hydroxylated monoclinic HfO2(-111), with 2.3 terminal OH, 2.3 bridging OH and 2.3 H2O per nm², surface Hf atom (bonded to 6 O, and to N of the adsorbate; 1.8 Å below the adsorbate-free surface's top heavy atom) beside the adsorbed product of the step O-H* + Ta(NMe2)5 → O-Ta(NMe2)4* + HNMe2, coverage 0.76 per nm² | r2SCAN ΔSCF on r2SCAN+rVV10 geometries (remark: its lab check passed, but had no case like this; its calibration, in a metal, may not carry over; the product may have lower forms; less sure for a transition metal in a compound) | Hf 4f7/2 binding energy (referenced to the vacuum level of the adsorbate-free surface, calibrated to one measured line) 21.02 eV
β-Si3N4(0001) (6.0 NH2/nm², 6.0 NH/nm²), Hf atom (in a molecule with no bond to the surface; bonded to O and 11 C) of intact adsorbed Hf(MeCp)2Me(OMe), coverage 0.67 per nm² | HSE06 ΔSCF on r2SCAN+rVV10 geometries (remark: its lab check passed, but had no case like this; its calibration, in a metal, may not carry over; less sure for a transition metal in a compound) | Hf 4f7/2 binding energy (referenced to the vacuum level of the adsorbate-free surface, calibrated to one measured line) 19.72 eV
clean GaN(10-10) surface, Hf atom (bonded to 4 Cl, and to 2 N of the surface) of intact adsorbed HfCl4, coverage 1.01 per nm² | PBEsol ΔSCF on r2SCAN+rVV10 geometries (remark: its lab check passed, but had no case like this; its calibration, in a metal, may not carry over; less sure, as electrons probably drifted into a level that the hole pulls down; less sure for a transition metal in a compound) | Hf 4f7/2 binding energy (referenced to the vacuum level of the adsorbate-free surface, calibrated to one measured line) 21.90 eV
clean Si-Co-Si trilayer-terminated CoSi2(111), Hf atom (in HfI3; bonded to 3 I, and to 4 Si and 3 Co of the surface) of reacted HfI4 (split into HfI3 (on Co and Si) and I (on Co and Si)), coverage 0.91 per nm² | r2SCAN ΔSCF on r2SCAN+rVV10 geometries (remark: its lab check passed, but had no case like this; its calibration, in a metal, may not carry over; other products may be lower; less sure for a transition metal in a compound) | Hf 4f7/2 BE (vs. EF, one-point calibration to experiment) 15.45 eV
clean (010)-oriented NiSi surface (Pnma convention, b shorter than a and c), Hf atom (bonded to 4 N) of intact adsorbed Hf(NEtMe)4, coverage 0.44 per nm² | r2SCAN ΔSCF on r2SCAN+rVV10 geometries (remark: its lab check passed, but had no case like this; the thin slab distorts; the surface is metastable, as it has a lower form; its calibration, in a metal, may not carry over; less sure for a transition metal in a compound) | Hf 4f7/2 BE (vs. EF, one-point calibration to experiment) 16.41 eV
clean β-Ga2O3(010) surface, Hf atom (in Cl3Hf; bonded to 3 Cl, and to 3 O of the surface) of reacted HfCl4 (split into Cl3Hf (on Ga and O) and Cl (on Ga)), coverage 0.73 per nm² | PBEsol ΔSCF on r2SCAN+rVV10 geometries (remark: its lab check passed, but had no case like this; the surface is metastable, as it has a lower form; its calibration, in a metal, may not carry over; other products may be lower; less sure for a transition metal in a compound) | Hf 4f7/2 binding energy (referenced to the vacuum level of the adsorbate-free surface, calibrated to one measured line) 21.88 eV
hydroxylated (001) surface of monoclinic ZrO2 with 7.5 bridging OH groups per nm², Hf atom (in C6H17HfN2O; bonded to 2 N and O, and to 3 O of the surface) of the adsorbed product of the step O-Hf(NEtMe)3* + H2O → O-Hf(NEtMe)2(OH)* + HNEtMe (earlier: Hf(NEtMe)4 binds at O-H and loses NEtMe as HNEtMe), coverage 0.93 per nm² | PBEsol ΔSCF on r2SCAN+rVV10 geometries (remark: its lab check passed, but had no case like this; its calibration, in a metal, may not carry over; the product may have lower forms; less sure for a transition metal in a compound) | Hf 4f7/2 binding energy (referenced to the vacuum level of the adsorbate-free surface, calibrated to one measured line) 20.32 eV